DFT results

Formula  Symmetry  System  Functional  Remark  Result
Pb2Sn2HgS5  Cm  -  GLLB-SC  -  CBM effective mass 0.34 m_e
CoMn2Sn  F-43m  -  PBEsol+DMFT  -  largest screened d-shell local moment in the paramagnetic phase 3.564 μB; largest instantaneous d-shell magnetic moment 3.713 μB
NiAs-type VS  P63/mmc  at 5 GPa  HSE06  -  calculated band gap E_g 0.0 eV
HfPtRhZn  I-4m2  -  r2SCAN  -  electronic density of states near the Fermi level (within about 0.2 eV) 0.264 states/eV per atom; average Fermi velocity 7.863 10⁵ m/s
Co5Pt2Ni  R3m  -  PET-OMat-S (machine-learned potential)  -  cell volume per atom 12 A^3/atom
AlIn4P4Sb  Imm2  pressure: 1 GPa  PBEsol  doubtful  hole effective mass (harmonic mean over directions) 0.125 m_e
Ca3Fe2I2O5  I4/mmm  -  mBEEF  -  calculated band gap E_g 0.0 eV
HfSSe  P-3m1  -  rev-vdW-DF2  doubtful: the gap is so narrow that the bands may be inverted  hole effective mass (harmonic mean over directions) 0.257 m_e
Ge2NbRu3V  R3m  -  HSE06  -  calculated band gap E_g 0.7 eV
A15 IrTi3  -  under uniaxial strain of -1% in the [001] direction  PBEsol  -  electronic density of states near the Fermi level (within about 0.2 eV) 1.340 states/eV per atom; strain energy E_s 0.202 meV/atom; uniaxial stress σ (positive in tension) -0.521 GPa
O3PbZn2  Immm  fixed BaZn2O3 cell  optB88-vdW  -  bulk modulus B_0 100 GPa
CaCu2Sn2  I4/mmm  -  SevenNet-0 (machine-learned potential)  without LO-TO splitting  highest Γ-point phonon frequency 167 cm^-1
BiTeU  P4/nmm  ε_biax = +2% in the (001) plane  PBEsol  -  cell volume per atom 29 A^3/atom
Pb2Cd2S3Te  R3m  -  PBEsol  -  calculated lowest direct band-gap energy E_dir 1.111 eV
C8H6BrN3O2  P-1  -2.4% biaxial strain in the (001) plane  r2SCAN+D3(BJ)  doubtful  CBM effective mass 3.66 m_e
Mn2Sc  Fd-3m  fixed ScOs2 cell  vdW-DF-cx  -  electronic density of states near the Fermi level (within about 0.2 eV) 1.612 states/eV per atom; spin polarisation in the vicinity of the Fermi level 39.62 %; maximum atom-resolved spin moment 0.646 μB
CGe4SiSn4  P1  -  r2SCAN  -  ΔH_f 0.2 eV/atom
Bi3La2PtRh4  P-4m2  -  r2SCAN  -  ρ_calc 11.32 g/cm^3; average nearest-neighbor distance 2.780 Å; a 4.210 Å; unit cell dimension c 12.50 Å; ⟨d_NN⟩ (Pt site, 4-fold coordination) 2.892 Å
Cd3Hg3Se5Te  P3m1  -  Stillinger-Weber (force field)  -  lowest q = 0 optical phonon frequency ν_opt (minus sign if imaginary) 24.89 cm^-1
Ag2AsF5O  Imm2  -  SOGGA  -  cell volume per atom 17 A^3/atom
Ba3Y2MoO9  P-3m1  -  r2SCAN-L  -  hole effective mass (harmonic mean over directions) 1.334 m_e
O8TaV3  R-3  -  rev-vdW-DF2  -  ΔH_f -2.5 eV/atom
Bi2OS2  P4/nmm  -  HSE06+D3(BJ)  -  cell volume per atom 21 A^3/atom
Li8O8SnZr  Amm2  -  GW (G0W0 from HSE06)  -  calculated lowest direct band-gap energy E_dir 6.341 eV
La2TaNbO8  C2  -  SCAN  doubtful: it includes the strain energy of another functional's geometry  ΔH_f -3.5 eV/atom
BHf2Mn6  Fm-3m  -  PBEsol  -  net magnetic moment μ 1.2 μB/atom
HfS2Se2Ti  Cm  -  r2SCAN+rVV10  -  calculated lowest direct band-gap energy E_dir 0.251 eV
HgS2Se3Zn4  R3m  -  SevenNet-l3i5 (machine-learned potential)  -  ΔH_f -0.6 eV/atom
AlCoIrNi  Pmmm  -  PBEsol  -  net magnetic moment μ 0.4 μB/atom
Sr2Ba2Mg2P2BiSb  Cm  -  r2SCAN  -  cell volume per atom 33 A^3/atom
Ge3Si6C  Imm2  on the lattice of Sn3Si6C  optB86b-vdW  -  electronic density of states near the Fermi level (within about 0.2 eV) 0.057 states/eV per atom
InO8ScSe2  P-3m1  -  DD-RSH-CAM  -  calculated lowest direct band-gap energy E_dir 5.839 eV; median optical transition energy E_med 11.05 eV